Calculated properties

MgNi$_4$As$_2$ (P4$_2$/mnm, no. 136), neutral As vacancy defect, cell size N$_{atoms}$ = 28 by r²SCAN -> average outward breathing displacement of the defect's nearest neighbours 0.093 angstrom, maximum host-atom displacement 1.642 angstrom
YSc2GaN4 (Pm), neutral N vacancy (next to 1 Ga, 1 Sc and 2 Y), 32-atom cell by HSE06 -> average outward breathing displacement of the defect's nearest neighbours -0.024 angstrom, maximum host-atom displacement 0.186 angstrom
Mn$_2$Pd$_5$Sb (Pbam, no. 55), neutral Sb vacancy defect, cell size N$_{atoms}$ = 32 by PBEsol -> average outward breathing displacement of the defect's nearest neighbours -0.073 angstrom, maximum host-atom displacement 0.149 angstrom
Ba$_2$MgB$_2$S$_6$ (C2/m, no. 12), neutral B vacancy defect, cell size N$_{atoms}$ = 33 by HSE06 -> average outward breathing displacement of the defect's nearest neighbours -0.355 angstrom, maximum host-atom displacement 1.443 angstrom
LaY$_5$As$_6$ (C2/m, no. 12), neutral Y vacancy defect (site 2 of 3), cell size N$_{atoms}$ = 36 by r²SCAN -> average outward breathing displacement of the defect's nearest neighbours 0.072 angstrom, maximum host-atom displacement 0.080 angstrom
IrAgCu$_6$ (P4/mmm, no. 123), neutral Cu vacancy defect (next to 4 Ag and 8 Cu), cell size N$_{atoms}$ = 32 by r²SCAN -> average outward breathing displacement of the defect's nearest neighbours -0.009 angstrom, maximum host-atom displacement 0.099 angstrom
Li$_2$TlAlSe$_4$ (I$\bar{4}$, no. 82), neutral Li vacancy defect (site 2 of 2), cell size N$_{atoms}$ = 32 by r²SCAN -> average outward breathing displacement of the defect's nearest neighbours -0.055 angstrom, maximum host-atom displacement 0.078 angstrom
Ra2ScWO6 (Fm-3m), neutral W-on-Sc antisite, 40-atom cell by r²SCAN -> average outward breathing displacement of the defect's nearest neighbours -0.047 angstrom, maximum host-atom displacement 0.047 angstrom
Sc$_4$Ag$_2$ZnAl (R$\bar{3}$m, no. 166), neutral Al vacancy defect, cell size N$_{atoms}$ = 32 by r²SCAN (remark: doubtful: the result may have an error that comes from the set-up or the analysis) -> average outward breathing displacement of the defect's nearest neighbours 0.005 angstrom
TaNb6In (Pm-3), neutral Nb-on-Ta antisite, 32-atom cell by r²SCAN -> average outward breathing displacement of the defect's nearest neighbours 0.005 angstrom, maximum host-atom displacement 0.007 angstrom
Mg$_3$Ga (P$\bar{6}$m2, no. 187), neutral Ga vacancy defect, cell size N$_{atoms}$ = 48 by PBEsol -> average outward breathing displacement of the defect's nearest neighbours 0.000 angstrom, maximum host-atom displacement 0.320 angstrom
LiSrBi (Pnma, no. 62), neutral antisite Bi on the Sr sublattice, cell size N$_{atoms}$ = 24 by r²SCAN -> average outward breathing displacement of the defect's nearest neighbours -0.082 angstrom, maximum host-atom displacement 1.020 angstrom
Ti$_2$TaNbC$_3$ (R3m, no. 160), neutral Ta vacancy defect, cell size N$_{atoms}$ = 28 by r²SCAN -> average outward breathing displacement of the defect's nearest neighbours 0.064 angstrom, maximum host-atom displacement 0.116 angstrom
In$_3$Ga$_3$As$_4$Sb$_2$ (Pm, no. 6), neutral antisite Ga on the Sb sublattice (next to 1 Ga and 3 In), cell size N$_{atoms}$ = 24 by r²SCAN -> average outward breathing displacement of the defect's nearest neighbours -0.122 angstrom, maximum host-atom displacement 0.177 angstrom
Ti$_8$CO$_4$ (P$\bar{4}$m2, no. 115), neutral Ti vacancy defect (next to 3 O), cell size N$_{atoms}$ = 26 by r²SCAN -> average outward breathing displacement of the defect's nearest neighbours -0.023 angstrom, maximum host-atom displacement 0.160 angstrom
ThOsSi$_3$ (I4mm, no. 107), neutral antisite Th on the Os sublattice, cell size N$_{atoms}$ = 25 by r²SCAN -> average outward breathing displacement of the defect's nearest neighbours 0.244 angstrom, maximum host-atom displacement 1.528 angstrom